amorphous indium gallium oxide with an atomic In:Ga ratio of 1:5, O atom (bonded to 3 Ga; 3.80 Å from the defect) at an O vacancy holding one H (charge -1; as H on metal; the missing O was bonded to 3 Ga; nearest metals Ga at 2.1 Å, Ga at 2.2 Å, Ga at 2.3 Å, Ga at 3.1 Å and Ga at 3.7 Å) by LAK on r2SCAN geometries (remark: such values missed their lab check; a learned potential made the glass; metals trap two of the electrons, and in HSE06 such forms are almost never as stable as charge +1; includes a lasting rearrangement of the glass) → ¹⁷O quadrupolar coupling constant C_Q 5.09 MHz
Al1 N1 (P6$_3$mc, No. 186), ordered alloy formed by replacing 1 out of every 8 Al atoms with Mn, wurtzite structure, neutral Al7MnN8 cell of symmetry P3m1, in tension along [0001], other stresses relaxed by RPBE (remark: not checked against measurements; earlier instabilities weren't tested) → ideal tensile strength σ$_{ideal}$ at the first Cauchy stress maximum 32.3 GPa, engineering tensile strain at peak stress 15.6 %, change in ideal tensile strength relative to the pure host -9.0 %
reaction RhCp(CO)2* + O* → Rh(cyclo[CCHCHCHCH])(CO)2* + OH* on Rh(111) precovered with 5.1 O per nm², 1.57 nm² cell by RPBE//rev-vdW-DF2 → reaction barrier referenced to the separately adsorbed reactants 2.05 eV
amorphous InGaZnO4 of low density (5.53 g/cm³), Ga atom (neighbours O at 1.77, 1.77 and 1.80 Å; nearest metal In at 3.17 Å; 2.23 Å from the defect) at an O vacancy (charge +2; the missing O was bonded to 2 In, 1 Ga and 1 Zn; nearest metals Ga at 2.2 Å, In at 2.3 Å, In at 2.6 Å, Zn at 3.7 Å and Zn at 3.7 Å) by HSE06 on r2SCAN geometries (remark: such values missed their lab check; a learned potential made the glass; includes a lasting rearrangement of the glass) → ⁷¹Ga quadrupole coupling C_Q (eQV_zz/h) 66.7 MHz, η (EFG) 0.10
monoclinic HfO$_2$, Sn-for-Hf substitution, charge -2, atom: O with 2 Hf at 1.98 to 2.07 Å and 1 Sn at 2.16 Å, 2.2 Å from the defect by r2SCAN ΔSCF (remark: such values missed their lab check) → O 1s XPS chemical shift vs. the equivalent site in the defect-free crystal -0.87 eV, O 1s BE shift referenced to the mean over O sites in the pristine host -1.11 eV, initial-state contribution to the O 1s core-level shift relative to the same site in the perfect crystal -0.69 eV, final-state contribution to the O 1s core-level shift relative to the same site in the perfect crystal -0.18 eV
gaseous NbS⁻, triplet, anion of: niobium monosulfide by ωB97X-D3(BJ) (remark: a ground state's spin is unsure) → r(Nb-S) 2.164 Å
freestanding (110)-oriented monoclinic ZrO$_2$ (P21/c) thin film with a thickness of 8 cation layers, with 1 × (O replaced by 2 Cl) on each face per 39 Å² cell by r2SCAN+rVV10 (remark: not checked against measurements) → (d_1,2 − d$_{bulk}$)/d$_{bulk}$ for cation planes numbered from the surface (mean over both sides of the slab) -4.1 %, (d_2,3 − d$_{bulk}$)/d$_{bulk}$ for cation planes numbered from the surface (mean over both sides of the slab) 1.9 %, (d_3,4 − d$_{bulk}$)/d$_{bulk}$ for cation planes numbered from the surface (mean over both sides of the slab) -0.8 %, (d_4,5 − d$_{bulk}$)/d$_{bulk}$ for cation planes numbered from the surface (mean over both sides of the slab) 0.7 %
Ba1 Ir1 P1 (P2$_1$3, No. 198), r2SCAN structure by LAK + Boltzmann transport with a constant mean free path (remark: not checked against measurements) → transverse orbital magnetoresistance Δρ/ρ at Bλ = 100 T nm (averaged over three axes) 0.80 %, transverse orbital magnetoresistance Δρ/ρ at Bλ = 1000 T nm (averaged over three axes) 41 %, longitudinal orbital MR ratio [ρ(B) − ρ(0)]/ρ(0) at Bℓ = 100 T nm, three-axis mean 0.36 %, longitudinal orbital MR ratio [ρ(B) − ρ(0)]/ρ(0) at Bℓ = 1000 T nm, three-axis mean 12 %
the reaction RuOF* → RuO* + F* on Ru(0001) precovered with 23.6 B per nm², 1.02 nm² cell by harmonic transition-state theory on rev-vdW-DF2 (remark: this method missed its lab check on clean surfaces' barriers; a pose with a barely broken bond is lower; an adsorbed state may be short-lived; the layer has a lower arrangement that the search missed; the surface itself rearranges; the search may have missed a lower arrangement of the layer; only an estimate, as no saddle converged) → log10 of the rate constant of the forward reaction in s⁻¹ at 200 °C 12.0, log10 of the rate constant of the forward reaction in s⁻¹ at 300 °C 12.1, log10 of the rate constant of the forward reaction in s⁻¹ at 400 °C 12.2
sinoite (Si$_2$ON$_2$), Mn interstitial defect by r2SCAN with HSE06 band edges (remark: a lower state may be missing; less sure for a partly filled d or f shell; an unsure finite-size correction; the host's gap may be too narrow) → transition level ε(2+/+) measured from the VBM 3.50 eV, transition level ε(2+/+) measured down from the CBM 3.11 eV
amorphous SiO$_2$ (4.1 OH/nm²), etch step (*O)2SiF2 + HF(g) → (*O)SiF3 + *OH (HF breaking the Si-O back bond, with a neighbouring group of the surface as the proton's relay; once the site has reacted with 1 HF), at a site where one Si atom starts bonded to F at 1.57, F at 1.57, O at 1.61, O at 1.61 Å, 1.45 nm² cell by ωB97M-V//r2SCAN+rVV10 (remark: not checked against measurements; one patch of a glass that a learned potential made; one site of one small amorphous model; the surface is metastable, as it has a lower form) → adsorption energy E$_{ads}$ prior to reaction, with negative values for exothermic adsorption -0.73 eV, reaction energy referenced to the separated reactants -0.58 eV
isolated neutral K–Zn atom pair, lowest electronic state found, relative to the separate atoms by scalar-relativistic Hartree-Fock (remark: not checked against measurements) → interaction energy at a separation of 0.2 Å 10645.9 eV, interaction energy at a separation of 0.25 Å 6533.3 eV, interaction energy at a separation of 0.3 Å 4201.8 eV, interaction energy at a separation of 0.35 Å 2842.8 eV, interaction energy at a separation of 0.4 Å 2016.2 eV, interaction energy at a separation of 0.45 Å 1481.2 eV
gas-phase dissociative electron attachment e⁻ + HfCp(NH2)2 → Hf(NH2)2⁻ + Cp by ωB97M-V//ωB97X-D3(BJ) (remark: not checked against measurements) → E$_{th}$ (thermochemical, 0 K) 4.19 eV
LaCl$_3$ (10$\bar{1}$0), reaction La(hfac)3* → La vacancy + La(hfac)3(g) at a top La atom (originally bonded to 8 Cl), 1.96 nm² cell by r2SCAN+rVV10 (remark: not checked against measurements; a state may be metastable) → desorption energy (E$_{des}$) of the etch product 3.94 eV
L12 NbZn$_3$ (Pm$\bar{3}$m, No. 221) by r2SCAN+rVV10//rev-vdW-DF2 (remark: not checked against measurements) → enthalpy of formation at 298 K (harmonic approximation) -0.208 eV atom⁻¹
one lithium atom on an unsupported 1H-phase WS$_2$ monolayer with one sulfur vacancy on the upper side, where it lands from below by r2SCAN+rVV10 → Bader partial charge of lithium 0.91 e, local magnetic moment on the Li atom from Hirshfeld partitioning 0.00 μ_B, total magnetic moment 1 μ_B, d$_{min}$(Li–S) 2.37 Å, d$_{min}$(Li–W) 3.01 Å
bare CoSi$_2$(111) slab whose topmost trilayer is Si–Co–Si, C atom (bonded to O and Co, and to Co of the surface) of intact adsorbed CoCp(CO)2, coverage 0.91 per nm² by PBEsol ΔSCF on r2SCAN+rVV10 geometries (remark: its lab check passed, but had no case like this; partly dissociated, with a bond stretched by over 18%) → BE(C 1s) relative to the Fermi edge with single-line experimental calibration 285.88 eV
Mo (Im-3m), interstitial O by PBEsol + defect scattering theory → dilute-limit defect resistivity per at.% 6.66 μΩ cm per at.%
C1 Ti1 (Fm$\bar{3}$m, No. 225), Cu-for-C substitution, rich limits set by the pure elements or spontaneous vacancies, ignoring other compounds by DFT-r2SCAN (remark: not checked against measurements) → defect formation energy of dissolved Cu, Ti-rich chemical potentials, bulk Cu reference 2.67 eV, defect formation energy of dissolved Cu, C-rich chemical potentials, bulk Cu reference 3.47 eV
isolated neutral Mg–Tc atom pair, lowest electronic state found, head-on collision, by centre-of-mass energy by scalar-relativistic r2SCAN (remark: not checked against measurements; r2SCAN's free Tc atom has a configuration that isn't the lowest in CCSD(T)) → distance of closest approach at 1 eV 1.983 Å, distance of closest approach at 3 eV 1.796 Å, distance of closest approach at 10 eV 1.533 Å, distance of closest approach at 30 eV 1.269 Å, distance of closest approach at 100 eV 0.987 Å
layered hexagonal (held flat) GaN with Mg on 25% of the cation sites and Zr on 25% of the cation sites, stress-free, one quasi-random Ga24Mg12Zr12N48 cell by r2SCAN+rVV10 → average AIM (Bader) charge of Ga 1.66 e, average AIM (Bader) charge of Mg 1.71 e, average AIM (Bader) charge of Zr 2.31 e, average AIM (Bader) charge of N -1.83 e
anatase TiO$_2$ (I4$_1$/amd, No. 141), Al-for-Ti substitution, charge +1, spin 1, about Cs symmetry, nucleus: O with 3 Ti at 1.92 to 2.00 Å, 2.78 Å from the atom with the most spin, mean of 2 alike by DFT-HSE06 (remark: a lower, rearranged state exists) → integrated p spin density inside the atomic PAW sphere 0.027 electrons
amorphous mixed oxide of indium, gallium and zinc in the atomic proportions 2:2:1, H atom (of a hydroxyl; nearest O at 1.021 and 1.49 Å; its O has In at 2.20 Å (which has 5 O), In at 2.32 Å (4 O), In at 2.33 Å (6 O)) at interstitial H (charge -1; as a hydroxyl; nearest metals In at 2.5 Å, In at 2.7 Å, Ga at 2.8 Å, In at 2.8 Å and In at 2.9 Å) by DFT-r2SCAN (remark: such values missed their lab check, which had only other elements; a learned potential made the glass; metals trap two of the electrons, and in HSE06 such forms are almost never as stable as charge +1) → nuclear quadrupole coupling constant C_Q of ²H 0.149 MHz, η (EFG) 0.10
pristine Si(100) in the p(2×2) asymmetric-dimer structure, band of the rock of CH2 bonded to C and N (mixed with the rock of CH3 bonded to C; 4 modes per cell) at the reacting site after the step Hf(NEtMe)4 → Hf(NEtMe)3* + NEtMe*, 1.2 nm² cell by rev-vdW-DF2 (remark: the product may have lower forms) → intensity-weighted band centre (harmonic) 776 cm⁻¹
an isolated pair of neutral Ru and Cd atoms, lowest electronic state found, spin-unrestricted by scalar-relativistic r2SCAN → ⟨S²⟩ value at R = 0.35 Å 6.03, ⟨S²⟩ value at R = 0.4 Å 6.03, ⟨S²⟩ value at R = 0.45 Å 6.04, ⟨S²⟩ value at R = 0.5 Å 6.05, ⟨S²⟩ value at R = 0.6 Å 0.00, ⟨S²⟩ value at R = 0.7 Å 0.00
wurtzite GaN co-doped with Zn (8.33% of cation sites) and Hf (8.33% of cation sites), stress-free, one quasi-random Ga40Zn4Hf4N48 cell by DFT-PBEsol (remark: not checked against measurements) → c-axis longitudinal acoustic velocity with piezoelectric stiffening 7.08 km/s
GeSi3 (P-4m2), interstitial Fe, an ordered alloy, with the pure elements as reservoirs by DFT-HSE06 (remark: a lower state may be missing; a hybrid suits this metal reservoir poorly; not checked against measurements) → midgap formation energy 1.49 eV, thermodynamically stable charge state at E$_F$ = E$_{VBM}$ + E$_g$/2 1 e, defect formation energy of the +1 charge state for E$_F$ at the valence band edge 1.03 eV, defect formation energy of the 0 charge state for E$_F$ at the valence band edge 1.71 eV
aqueous cleavage of the Si-O bond of SiH2(SiH3)-OH (a cluster model of silicon) by HF2⁻, 3 further explicit waters, etchant at 1 mol/L, associative path by ωB97M-V/SMD//B3LYP-D4 (remark: this method missed its lab check) → ΔG$_{RC}$ relative to isolated reactants (T = 25 °C) 19.7 kJ mol⁻¹, Gibbs free energy of the first transition state (Si-F bond formation) relative to the separated reactants at 25 °C 54.7 kJ mol⁻¹, free energy of the adduct intermediate relative to the isolated reactants at 25 °C 28.0 kJ mol⁻¹, relative Gibbs energy of TS2 at 25 °C (Si-O cleavage and 2 H transfers, separated reactants set to zero) 44.1 kJ mol⁻¹, Gibbs free energy of the product complex relative to the separated reactants at 25 °C -8.8 kJ mol⁻¹
SiCl(CH$_3$)$_3$_ads on copper (111) by optB88-vdW//rev-vdW-DF2 (remark: the same calculation in rev-vdW-DF2 missed its lab check on binding energies) → harmonic-oscillator adsorption free energy at 10 Pa, 200 °C 0.60 eV, harmonic-oscillator adsorption free energy at 10 Pa, 300 °C 0.82 eV, harmonic-oscillator adsorption free energy at 10 Pa, 400 °C 1.05 eV
amorphous indium gallium oxide with an atomic In:Ga ratio of 2:1, O atom (bonded to 3 In and 1 Ga; to 2 In and 1 Ga without the defect; 2.71 Å from the defect) at an O vacancy holding one H (charge -1; as H on metal; the missing O was bonded to 3 In and 1 Ga; nearest metals In at 1.7 Å, Ga at 2.2 Å, In at 2.2 Å, Ga at 2.5 Å and Ga at 3.5 Å) by LAK on r2SCAN geometries (remark: such values missed their lab check; a learned potential made the glass; metals trap two of the electrons, and in HSE06 such forms are almost never as stable as charge +1; the sign means little, as η is near 1) → ¹⁷O quadrupolar coupling constant C_Q -1.90 MHz
gaseous As(NMe2)3, name: tris(dimethylamino)arsine by ωB97M-V//ωB97X-D3(BJ) → change in cation energy upon geometry optimization from the neutral structure -0.40 eV
surface reaction Al(CH$_3$)$_2$Cl(ads) + TiF$_4$(ads) → Al(CH$_3$)$_2$ClF(ads) + TiF$_3$(ads) on Al-terminated Al$_3$Ti(110) by RPBE//rev-vdW-DF2 (remark: this method puts whole depositions too far uphill; an adsorbate has partly split) → ΔE$_r$ (each adsorbed species calculated separately) -0.08 eV